Calculated properties

Mg5Pd4In4 [I4/m], (110) surface, 8.6 Å film by DFT-PBEsol → surface energy 0.79 J/m²
(11-20)-oriented rhombohedral Sn2Ge3SeTe4 surface [R3m], film 8.5 angstroms in thickness by DFT-r2SCAN → surface energy 0.24 J/m²
(11-20)-oriented rhombohedral CrFrSe2 surface [R3m], film 7.7 angstroms in thickness by revTPSS (remark: doubtful: it includes the strain energy of another functional's geometry) → surface energy 0.24 J/m²
La2Se3 [R-3c], (0001) surface, 9.8 Å film by MS0 (remark: doubtful: it includes the strain energy of another functional's geometry) → surface energy 0.26 J/m²
(10-10)-oriented hexagonal CoKCl3 surface [P63/mmc], film 17.7 angstroms in thickness by MACE-MPA-0 (machine-learned potential) → surface energy 0.11 J/m²
ScPdIn2 [C2/m], (110) surface, 6.7 Å film by DFT-PBEsol → surface energy 1.16 J/m²
(010)-oriented orthorhombic Al2Sr3Si2 surface [Immm], film 11.9 angstroms in thickness by DFT-PBEsol → surface energy 0.91 J/m²
(010)-oriented orthorhombic RuSb surface [Pnma], film 3.8 angstroms in thickness by DFT-PBEsol → surface energy 1.12 J/m²
(0001)-oriented rhombohedral Bi2Se3 surface [R-3c], film 9.7 angstroms in thickness by DFT-HSE06 → surface energy 0.28 J/m²
ScSe [P-6m2], (11-20) surface, 5.4 Å film by PET-MAD-S 1.6 (machine-learned potential) → surface energy 1.09 J/m²
(100)-oriented tetragonal ZnLiRbO2 surface [I-4m2], film 7.0 angstroms in thickness by PBEsol+D3(BJ) (remark: doubtful: it includes the strain energy of another functional's geometry) → surface energy 1.01 J/m²
Cs2CuAuCl6 [I4/mmm], (100) surface, 14.2 Å film by optB88-vdW (remark: doubtful: it includes the strain energy of another functional's geometry) → surface energy 0.26 J/m²